Computed values

According to PBEsol, Ca2CdIn (space group P4/mmm) has a mean density of states in a window of roughly ±0.2 eV centred on E_F of 0.549 states/eV per atom, an avg. Fermi velocity v_F of 5.929 10⁵ m/s, a Drude plasma energy ħω_p averaged over directions of 5.356 eV, a free-carrier plasma energy in the ab plane of 5.650 eV, an unscreened plasma frequency along c of 4.712 eV and a (ρλ)_avg over directions of 13.83 10⁻¹⁶ Ω m². At the WC level, InPt3 (space group P6_3/mmc) shows a mean density of states in a window of roughly ±0.2 eV centred on E_F of 0.849 states/eV per atom. At the HISS level, CuNiSb2Sr2 (space group P-6m2) shows a mean density of states in a window of roughly ±0.2 eV centred on E_F of 0.199 states/eV per atom, a modulus of rigidity (Hill average) of 28.86 GPa, a Hill Young's modulus E_H of 73.99 GPa, a single-crystal elastic constant C11 of 110.5 GPa, a single-crystal elastic constant C12 of 63.20 GPa and a single-crystal elastic constant C13 of 24.91 GPa. At the LDA (VWN) level, InTi3 (space group I4/mmm) (-1% [001] uniaxial strain) shows a mean density of states in a window of roughly ±0.2 eV centred on E_F of 1.020 states/eV per atom and an avg. Fermi velocity v_F of 2.288 10⁵ m/s. According to WC, HfNb5 (space group C2/m) has a mean density of states in a window of roughly ±0.2 eV centred on E_F of 1.525 states/eV per atom. According to MS2, B3Mo2 (space group Imm2) has a mean density of states in a window of roughly ±0.2 eV centred on E_F of 0.326 states/eV per atom. According to r2SCAN, NbRu3 (space group P6_3/mmc) has a mean density of states in a window of roughly ±0.2 eV centred on E_F of 1.296 states/eV per atom. At the PBEsol level, NiV2 (space group Fmmm) (+2% (010) biaxial strain, out-of-plane dimension fixed) shows a mean density of states in a window of roughly ±0.2 eV centred on E_F of 1.051 states/eV per atom, an avg. Fermi velocity v_F of 3.242 10⁵ m/s, a strain energy per atom of 13.97 meV atom⁻¹ and a mean in-plane normal stress in the tension-positive convention of 8.796 GPa. According to AM05, CoMoCu (space group P4/nmm) (on the lattice of TiMoCu) has a mean density of states in a window of roughly ±0.2 eV centred on E_F of 0.825 states/eV per atom. Measurements on unstrained InMnPd2 (cubic, Fm-3m) find an ordered moment of 4.3 μB (for Mn, 4.2 K). At the WC level, InMnPd2 (space group Fm-3m) (+1.5% (001) biaxial strain) shows a mean density of states in a window of roughly ±0.2 eV centred on E_F of 0.498 states/eV per atom, an avg. Fermi velocity v_F of 6.809 10⁵ m/s, a spin polarization P close to the Fermi level of -24.09 % and a maximum spin magnetic moment on a single atom of 3.973 μB. According to vdW-DF-C09, AgPt3 (space group Pmmm) has a mean density of states in a window of roughly ±0.2 eV centred on E_F of 1.293 states/eV per atom and an avg. Fermi velocity v_F of 2.958 10⁵ m/s. At the HSE06 level, BaCuGa3 (space group I4mm) shows a mean density of states in a window of roughly ±0.2 eV centred on E_F of 0.346 states/eV per atom. According to PBEsol, Al2RhTi (space group P-6m2) has a mean density of states in a window of roughly ±0.2 eV centred on E_F of 0.816 states/eV per atom, an avg. Fermi velocity v_F of 3.333 10⁵ m/s, a modulus of rigidity (Hill average) of 75.75 GPa, a Hill Young's modulus E_H of 192.2 GPa, a single-crystal elastic constant C11 of 205.5 GPa and a single-crystal elastic constant C12 of 80.22 GPa. At the PBEsol level, Hf3CN2 (space group P-62m) shows a mean density of states in a window of roughly ±0.2 eV centred on E_F of 0.680 states/eV per atom, a modulus of rigidity (Hill average) of 110.4 GPa, a Hill Young's modulus E_H of 287.1 GPa, a single-crystal elastic constant C11 of 446.1 GPa, a single-crystal elastic constant C12 of 145.0 GPa and a single-crystal elastic constant C13 of 84.34 GPa. According to LDA, Au2HfZr (space group Pmmm) has a mean density of states in a window of roughly ±0.2 eV centred on E_F of 1.006 states/eV per atom and an avg. Fermi velocity v_F of 4.912 10⁵ m/s. According to OFR2, TaIr2In (space group Fm-3m) has a mean density of states in a window of roughly ±0.2 eV centred on E_F of 1.192 states/eV per atom and an avg. Fermi velocity v_F of 2.579 10⁵ m/s. At the r2SCAN level, Al6Cu (space group C2/m) shows a mean density of states in a window of roughly ±0.2 eV centred on E_F of 0.353 states/eV per atom. According to PBEsol, PSe2Y3 (space group P-3m1) has a mean density of states in a window of roughly ±0.2 eV centred on E_F of 0.403 states/eV per atom, a modulus of rigidity (Hill average) of 49.79 GPa, a Hill Young's modulus E_H of 125.5 GPa, a single-crystal elastic constant C11 of 152.5 GPa, a single-crystal elastic constant C12 of 44.74 GPa and a single-crystal elastic constant C13 of 66.76 GPa. At the optB86b-vdW level, WReS3Te (space group P3m1) (+2.25% shear strain between [0001] and [1-100]) shows a mean density of states in a window of roughly ±0.2 eV centred on E_F of 0.360 states/eV per atom, a strain energy per atom of 0.410 meV atom⁻¹ and a shearing stress of 0.292 GPa. According to WC, AlLa3 (space group Pm-3m) has a mean density of states in a window of roughly ±0.2 eV centred on E_F of 1.274 states/eV per atom. At the PBEsol level, Mo4NbTi (space group F-43m) shows a mean density of states in a window of roughly ±0.2 eV centred on E_F of 0.844 states/eV per atom, a modulus of rigidity (Hill average) of 60.14 GPa, a Hill Young's modulus E_H of 165.6 GPa, a single-crystal elastic constant C11 of 287.7 GPa, a single-crystal elastic constant C12 of 191.6 GPa and a single-crystal elastic constant C44 of 69.87 GPa. According to optB88-vdW, CaPY2 (space group R-3m) has a mean density of states in a window of roughly ±0.2 eV centred on E_F of 1.134 states/eV per atom and an avg. Fermi velocity v_F of 1.980 10⁵ m/s. At the LDA level, rock-salt CTi (+1% [110] uniaxial strain) shows a mean density of states in a window of roughly ±0.2 eV centred on E_F of 0.149 states/eV per atom, a strain energy per atom of 1.341 meV atom⁻¹ and a tension-positive uniaxial stress of 4.489 GPa. According to vdW-DF3-opt2, Hf2GaSb3 (space group P-4m2) (at 6 GPa) has a mean density of states in a window of roughly ±0.2 eV centred on E_F of 0.355 states/eV per atom.